Simulation summary

Ru7IrO16 (ruthenium iridium oxide) (space group #71) was studied in r2SCAN, from the optical spectrum, where its plasma frequency of the conduction electrons equals 2.30 eV.